[r²SCAN] polar orthorhombic (Pca21) ZrO2 with Mg on 3.12% of the cation sites and compensating vacancies on 1.56% of the O sites, (111) film at -2% biaxial strain, one quasi-random Zr31MgO63 cell, uniform polarization reversal with the polar and spacer layers swapping roles (remark: not checked against measurements): ferroelectric switching barrier = 35.2 meV per formula unit, E_reversed − E_initial (dopants fixed in place) = 26.3 meV per formula unit, spontaneous polarisation along c, taken as half the switched charge = 50.3 μC/cm2
[r²SCAN+rVV10] polar o-HfO2 with 3.12% of the cations replaced by Ca and 1.56% of the O sites left vacant as compensation, biaxially strained (+2%) (111) film, single Hf31CaO63 SQS, coherent polarization reversal through the tetragonal structure (remark: not checked against measurements; the tetragonal structure is no minimum here, so the path may pass by others): ferroelectric switching barrier = 48.8 meV per formula unit, E_reversed − E_initial (dopants fixed in place) = 10.7 meV per formula unit, spontaneous polarisation along c, taken as half the switched charge = 44.4 μC/cm2, out-of-plane spontaneous polarization = 25.3 μC/cm2
[LDA] polar orthorhombic ZrO2 (space group Pca2₁), +2% biaxially strained (001) film, homogeneous polarization reversal along the T-phase path (remark: not checked against measurements): ferroelectric switching barrier = 45.2 meV per formula unit, spontaneous polarisation along c, taken as half the switched charge = 50.2 μC/cm2
[GGA-PBEsol] polar o-Hf0.5Zr0.5O2 with 3.12% of the cations replaced by Ca and 1.56% of the O sites left vacant as compensation, uniform cation-plane-crossing switching path through Pbcm (oxygen crosses), (001) film, ε_biax = -2%, one quasirandom Zr16Hf15CaO63 cell (remark: not checked against measurements): ferroelectric switching barrier = 133.8 meV per formula unit, E_reversed − E_initial (dopants fixed in place) = 0.8 meV per formula unit, spontaneous polarisation along c, taken as half the switched charge = 65.0 μC/cm2
[GGA-PBEsol] polar orthorhombic (space group No. 29) Hf0.5Zr0.5O2 with Ge on 6.25% of cation sites and uncompensated V_O on 3.12% of the O sublattice, σ = 0, Hf15Zr15Ge2O62 SQS (one configuration), homogeneous P reversal through Pbcm, O anions traversing the metal planes (remark: not checked against measurements): ferroelectric switching barrier = 140.8 meV per formula unit, E_reversed − E_initial (dopants fixed in place) = 2.4 meV per formula unit, spontaneous polarisation along c, taken as half the switched charge = 70.6 μC/cm2
[HSE06 on r²SCAN+rVV10 geometries] GaN (wurtzite), O content 6.25% of anion sites, compensating cation vacancies 2.08% of cation sites, Ga47N45O3 cell relaxed to zero stress, spatially uniform P reversal passing through the layered hexagonal configuration (remark: not checked against measurements): ferroelectric switching barrier = 452.7 meV per formula unit
[r²SCAN+rVV10] wurtzite AlN with 16.7% Ca and 16.7% Hf on the cation sublattice, stress-free, single Al32Ca8Hf8N48 special quasirandom structure, lowest-barrier path found without constraints for polarization reversal in 48 formula units (remark: not checked against measurements): ferroelectric switching barrier = 39.5 meV per formula unit
[r²SCAN+rVV10] polar o-HfO2 with 12.5% of the cations replaced by Sm and 3.12% of the O sites left vacant as compensation, stress-free, one SQS (Hf28Sm4O62), homogeneous switching, polar layers become spacers and spacers become polar (remark: not checked against measurements): ferroelectric switching barrier = 51.2 meV per formula unit, E_reversed − E_initial (dopants fixed in place) = 47.6 meV per formula unit, spontaneous polarisation along c, taken as half the switched charge = 42.2 μC/cm2